Computed values

NaC9H7O7 (P-1), -0.5% uniaxial strain along [001] by r²SCAN+D3(BJ) → low-frequency dielectric constant 4
21H-silicon carbide, biaxially strained by +3% in the (0001) plane by DFT-r2SCAN → low-frequency dielectric constant 10 [observed: unstrained SiC (phase not stated): static permittivity 9.66 (single crystal, 300 K)]
Sr2Zr3O8 (C2/m) by r²SCAN+D3(BJ)-ATM → low-frequency dielectric constant 16
CuBGeS4 (I-4) by DFT-PBEsol → low-frequency dielectric constant 11
SiO2 (silica) (I4_1/amd), anatase polymorph as input by DFT-PBEsol → low-frequency dielectric constant 9 [observed: SiO2 (amorphous): static permittivity 3.9 (298 K)]
Li2CsICl2 (I-42m) by DFT-PBEsol → low-frequency dielectric constant 7
KF (potassium fluoride) (Fm-3m) by DFT-PBEsol → low-frequency dielectric constant 6 [observed: static permittivity 5.5 (NaCl type, infrared reflectivity oscillator fit)]
SrHOBr (P6_3mc) by DFT-PBEsol → low-frequency dielectric constant 7
Mg2PtO4 (Cmmm) by DFT-PBEsol → low-frequency dielectric constant 9
SrSnTeO6 (P312) by DFT-PBEsol → low-frequency dielectric constant 9
KTlGe2H6 (Pm) by DFT-PBEsol → low-frequency dielectric constant 15
Rb2ZnSnTe4 (I-42m) by DFT-PBEsol (remark: doubtful) → low-frequency dielectric constant 12
Cu2AlGaO4 (R-3m) by DFT-PBEsol → low-frequency dielectric constant 10
Al3SbO7 (R3m) by DFT-PBEsol → low-frequency dielectric constant 12
CaC2 (I4/mmm) by DFT-PBEsol → low-frequency dielectric constant 10
rhombohedral UCdO4, biaxially strained by +4.5% in the (0001) plane by PBEsol+D3(BJ) → low-frequency dielectric constant 25